First-principles data

When Pb3S2Te [C2/m] is calculated with rSCAN, the computed electronic band gap is 0.53 eV. We ran PBEsol+U on vanadium replacing molybdenum in zinc molybdate [No. 14] (1 in 4) and found that its computed maximum bandgap in the neighbourhood of the Fermi energy is 4.020 eV and its computed occupied-unoccupied gap is 0.044 eV. In the lab, undoped ZnMoO4 (wolframite, P2/c) shows a band gap of 3.22 eV. We ran r²SCAN on cadmium replacing silver in AgF6K [No. 166] (1 in 4) and found that its a-axis lattice constant is 7.538 Å, its lattice constant c is 7.229 Å and its average of the 6 shortest interatomic distances from the doping site is 2.065 Å. When Br5Cd2ClCs2 [No. 139] is calculated with r²SCAN, the volume per atom is 33.3 Å³ per atom.